Computed values

Task: estimate the r²SCAN result for a nanosheet of Br3CdCl3Ti.
Answer: ionization energy 7.6 eV